Simulation summary

DFT-LDA predicts that a neutral Au-on-Pt antisite in PtAu in R-3m (32-atom cell) has a density of states within about 0.4 eV of the Fermi energy of 0.641 states/eV per atom.

DFT-LDA predicts that a neutral Ti antisite on the Cu site in Ti2AlCu in P4/mmm, no. 123 (supercell of 32 atoms) has a density of states within about 0.4 eV of the Fermi energy of 0.994 states/eV per atom.

r2SCAN+SOC gives a substitutional Ti atom in W (1 out of 32) a density of states within about 0.4 eV of the Fermi energy of 0.370 states/eV per atom.

r2SCAN meta-GGA predicts that a neutral missing Pt atom in LiCdPtSn in F-43m, no. 216 (supercell of 32 atoms) has a density of states within about 0.4 eV of the Fermi energy of 0.248 states/eV per atom.

DFT (PBEsol) predicts that P on the N site in WN in P6_3mc, no. 186 (1 out of 18) has a density of states within about 0.4 eV of the Fermi energy of 0.543 states/eV per atom.

DFT (PBE) predicts that a neutral N vacancy (site 1 of 3) in HfTi4N5 in R-3m (40-atom cell) has a density of states within about 0.4 eV of the Fermi energy of 0.407 states/eV per atom.

LDA (VWN) predicts that Au on the Pt site in FePtNi6 in Fm-3m, no. 225 (1 out of 4) has a density of states within about 0.4 eV of the Fermi energy of 1.216 states/eV per atom, a spin polarization near the Fermi level of -51.01 % and a maximum local spin moment of 2.917 μ_B.

DFT (PBE) gives rock-salt ScN in Fm-3m, no. 225 a density of states within about 0.4 eV of the Fermi energy of 0.035 states/eV per atom, a Hill shear modulus of 154.9 GPa, a Young's modulus E in the Hill approximation of 369.0 GPa, an elastic tensor component C11 of 383.3 GPa, an elastic tensor component C12 of 107.3 GPa and an elastic tensor component C44 of 167.3 GPa.